According to r²SCAN, YMgCuAg (space group F-43m) has an average QTAIM atomic volume of Y of 15.8 Å^3, an average QTAIM atomic volume of Mg of 7.0 Å^3, an average QTAIM atomic volume of Cu of 25.8 Å^3 and an average QTAIM atomic volume of Ag of 30.1 Å^3. According to r²SCAN, Ni3Si2 (space group Fdd2) has an average QTAIM atomic volume of Ni of 10.7 Å^3 and an average QTAIM atomic volume of Si of 10.7 Å^3. According to r²SCAN, LaAu5Ga2Sn (space group P4/mmm) has an average QTAIM atomic volume of La of 22.1 Å^3, an average QTAIM atomic volume of Au of 21.8 Å^3, an average QTAIM atomic volume of Ga of 15.6 Å^3 and an average QTAIM atomic volume of Sn of 18.9 Å^3. According to r²SCAN, Li5GaS4 (space group P21/m) has an average QTAIM atomic volume of Li of 3.7 Å^3, an average QTAIM atomic volume of Ga of 12.1 Å^3 and an average QTAIM atomic volume of S of 34.3 Å^3. According to r²SCAN, Y2Rh4GaGe3 (space group P-4m2) has an average QTAIM atomic volume of Y of 15.4 Å^3, an average QTAIM atomic volume of Rh of 20.3 Å^3, an average QTAIM atomic volume of Ga of 14.3 Å^3 and an average QTAIM atomic volume of Ge of 16.3 Å^3. At the r²SCAN level, HfZrTiNi3PdAs4 (space group Pm) shows an average QTAIM atomic volume of Hf of 13.4 Å^3, an average QTAIM atomic volume of Zr of 13.6 Å^3, an average QTAIM atomic volume of Ti of 10.2 Å^3, an average QTAIM atomic volume of Ni of 13.1 Å^3, an average QTAIM atomic volume of Pd of 17.7 Å^3 and an average QTAIM atomic volume of As of 20.4 Å^3. According to r2SCAN+rVV10, gray As (space group R-3m) has an average QTAIM atomic volume of As of 21.9 Å^3. At the r²SCAN level, Cs3Zn2PaO6 (space group P-3m1) shows an average QTAIM atomic volume of Cs of 36.3 Å^3, an average QTAIM atomic volume of Zn of 14.9 Å^3, an average QTAIM atomic volume of Pa of 15.8 Å^3 and an average QTAIM atomic volume of O of 16.9 Å^3.